[r2SCAN+rVV10] tetragonal InTe (I4/mcm): shear modulus = 16 GPa, Young's modulus = 39 GPa
[r2SCAN] indium antimonate (I41md): shear modulus = 75 GPa, Young's modulus = 198 GPa
[r2SCAN+U] PtTi4O10 (I41/a): shear modulus = 63 GPa, Young's modulus = 170 GPa
[r2SCAN] ZrTa2AlC2 (P63/mmc): shear modulus = 149 GPa, Young's modulus = 360 GPa